1. NiSi(010) (clean surface, Pnma indexing, b = shortest axis), C atom (bonded to O and Mo, and to Ni of the surface) of intact adsorbed Mo(CO)6, coverage = 0.89/nm2: RPBE ΔSCF on r2SCAN+rVV10 geometries (remark: not checked against measurements; the thin slab distorts; the surface is metastable, as it has a lower form; at best metastable, as a reacted form is lower; a bond of the surface opens) chemical shift ΔE_b of the C 1s photoelectron line after adding the work function of the surface without adsorbates, taking C attached to O and Mo in gas-phase Mo hexacarbonyl as zero -3.27 eV
2. gas-phase dipolar dissociation e⁻ + FeBr(CO)4 → FeBr(CO)3⁻ + CO⁺ + e⁻: r2SCAN-D4//ωB97X-D3(BJ) (remark: not checked against measurements; the double hybrid and the other functionals disagree) 0 K thermochemical threshold energy 12.17 eV